First-principles data

According to DFT-PBEsol, SrLaGe₄ (I-4m2) has a density of states within about 0.2 eV of the Fermi level of 0.411 states/eV per atom.

At the HSEsol level, a (101)-oriented surface of Hf₃Zn₂In (P4/mmm) (film 11.7 angstroms in thickness) shows a density of states within about 0.2 eV of the Fermi level of 0.754 states/eV per atom.

At the r2SCAN+SOC level, the (110) surface of ScZr4Cu (P4/mmm) (8.9 Å film) shows a density of states within about 0.2 eV of the Fermi level of 1.321 states/eV per atom.

According to r2SCAN+SOC, a (0001)-oriented surface of Pt₆Ga₈Ge (R-3) (film 10.5 angstroms in thickness) (remark: doubtful) has a density of states within about 0.2 eV of the Fermi level of 0.282 states/eV per atom.

At the DFT-r2SCAN level, the (11-20) surface of Ba4PdCuZn2 (P-6m2) (8.9 Å film) (remark: doubtful) shows a density of states within about 0.2 eV of the Fermi level of 0.802 states/eV per atom.

At the r2SCAN+SOC level, the (100) surface of CaHf2Ir2 (I4/mmm) (4.4 Å film) (remark: doubtful) shows a density of states within about 0.2 eV of the Fermi level of 0.833 states/eV per atom.

At the DFT-r2SCAN level, a (10-10)-oriented surface of Ti₅Co₇ (P-3m1) (film 8.2 angstroms in thickness) (remark: doubtful) shows a density of states within about 0.2 eV of the Fermi level of 1.081 states/eV per atom, a spin polarisation near the Fermi level of -40.46 % and a largest spin moment on one atom of 1.697 μB.

At the r2SCAN+SOC level, a (100)-oriented surface of AuSnBi₂ (Pmmn) (film 5.9 angstroms in thickness) (remark: doubtful) shows a density of states within about 0.2 eV of the Fermi level of 0.592 states/eV per atom.

According to DFT-PBEsol, a (001)-oriented surface of TiTaO₄ (P2/c) (film 10.0 angstroms in thickness) has a density of states within about 0.2 eV of the Fermi level of 0.398 states/eV per atom, a spin polarisation near the Fermi level of 0.79 % and a largest spin moment on one atom of 0.403 μB.

According to rev-vdW-DF2, BaPt₄B₄ (I4/m) has a density of states within about 0.2 eV of the Fermi level of 0.207 states/eV per atom.

According to r2SCAN+D3(BJ)-ATM+SOC, a (110)-oriented surface of Sc₄TiSb₅ (I4/mmm) (film 11.5 angstroms in thickness) has a density of states within about 0.2 eV of the Fermi level of 0.378 states/eV per atom.

According to DFT-PBEsol, a (11-20)-oriented surface of Ni₂CuAl₂ (P3m1) (film 4.0 angstroms in thickness) (remark: doubtful) has a density of states within about 0.2 eV of the Fermi level of 0.627 states/eV per atom.

At the BEEF-vdW level, ordered YCuGe₀.₅Sn₀.₅ (P3m1) shows a density of states within about 0.2 eV of the Fermi level of 0.179 states/eV per atom.

According to DFT-r2SCAN, AuCu (I41/amd) has a density of states within about 0.2 eV of the Fermi level of 0.271 states/eV per atom and a mean Fermi velocity of 11.80 10⁵ m/s.

At the DFT-r2SCAN level, a (100) film of TaGa2Al (about 11 Å thick ({110} on the underlying tetragonal axes), with In for the outermost Al) shows a density of states within about 0.2 eV of the Fermi level of 0.399 states/eV per atom.

At the DFT-HSE06 level, a (0001) slab of Ta₂WCo₉ (thickness ≈ 12 Å, indexed as {111} in the underlying cubic cell, Ru substituted for the outermost Co) shows a density of states within about 0.2 eV of the Fermi level of 0.644 states/eV per atom.

At the SCAN+rVV10 level, Cu3Al4 (R3m) shows a density of states within about 0.2 eV of the Fermi level of 0.327 states/eV per atom.

At the HISS level, an ultrathin sheet of MoVS₃Se (Pm) (1L) shows a density of states within about 0.2 eV of the Fermi level of 0.263 states/eV per atom.

According to r2SCAN+rVV10, the (001) surface of Nb4CrN5 (I4/m) (6.5 Å film) has a density of states within about 0.2 eV of the Fermi level of 0.380 states/eV per atom, a spin polarisation near the Fermi level of 38.66 % and a largest spin moment on one atom of 2.987 μB.

At the HSEsol level, a (101)-oriented surface of CuSn₄ (P4/nbm) (film 4.3 angstroms in thickness) shows a density of states within about 0.2 eV of the Fermi level of 0.351 states/eV per atom.

According to DFT-PBEsol, a (110)-oriented surface of CrCo₅Ga₄ (P4/mmm) (film 6.0 angstroms in thickness) has a density of states within about 0.2 eV of the Fermi level of 0.914 states/eV per atom, a spin polarisation near the Fermi level of 20.41 % and a largest spin moment on one atom of 1.946 μB.

At the TM level, a (10-10) slab of CoPd (film thickness ~9 Å, {211}-oriented with respect to the parent cubic axes) shows a density of states within about 0.2 eV of the Fermi level of 1.187 states/eV per atom, a spin polarisation near the Fermi level of -56.60 % and a largest spin moment on one atom of 1.983 μB.

At the rMS-RPBEl level, a (001) slab of BaSnBi₂ (≈9-Å-thick layer with the outermost Bi substituted by As, indices in the ordered crystal's lattice basis) (remark: doubtful: the cells may differ in a second way, such as a distortion that only some of them made, so their differences needn't come from the stated change) shows a density of states within about 0.2 eV of the Fermi level of 0.568 states/eV per atom.

At the DFT-r2SCAN level, a (10-10)-oriented surface of ordered Ba₀.₅Sr₀.₅ (P-3m1) (film 3.7 angstroms in thickness) (remark: doubtful) shows a density of states within about 0.2 eV of the Fermi level of 2.131 states/eV per atom.

According to DFT-HSE06, a (110)-oriented surface of BaSr₂Zn (P4mm) (film 8.5 angstroms in thickness) (remark: doubtful) has a density of states within about 0.2 eV of the Fermi level of 1.176 states/eV per atom.

According to DFT (LDA), the (001) surface of ScAg2Zn (Cmcm) (9.2 Å film) has a density of states within about 0.2 eV of the Fermi level of 0.772 states/eV per atom.

According to r2SCAN+rVV10, the (100) surface of YNiP2 (I-4m2) (7.5 Å film) has a density of states within about 0.2 eV of the Fermi level of 0.517 states/eV per atom.

According to DFT-r2SCAN, a (100)-oriented surface of LaAu₂Zn₂ (I4/mmm) (film 8.2 angstroms in thickness) has a density of states within about 0.2 eV of the Fermi level of 0.549 states/eV per atom.

According to HISS, the (10-11) surface of Ti2PdCu2Zn2 (R-3m) (10.8 Å film) has a density of states within about 0.2 eV of the Fermi level of 0.311 states/eV per atom, a spin polarisation near the Fermi level of -13.44 % and a largest spin moment on one atom of 1.477 μB.

At the DFT (LDA) level, a (10-10)-oriented surface of Ta₂NiAl₃ (P6₃/mmc) (film 8.8 angstroms in thickness) shows a density of states within about 0.2 eV of the Fermi level of 0.664 states/eV per atom.

At the HSE03 level, a (101)-oriented surface of Pd₅Cu₄ (I4/mmm) (film 6.7 angstroms in thickness) shows a density of states within about 0.2 eV of the Fermi level of 0.449 states/eV per atom.

At the DFT-HSE06 level, the (10-10) surface of HfNiAuAl (P-3m1) (11.0 Å film) shows a density of states within about 0.2 eV of the Fermi level of 0.437 states/eV per atom.